Within r2SCAN, hexagonal NbMoNi3Si (P6_3mc) is found to have a shear modulus of 126 GPa and an E of 321 GPa.
Within r2SCAN, rhombohedral TlSmSe2 (R-3m) is found to have a shear modulus of 24 GPa and an E of 61 GPa.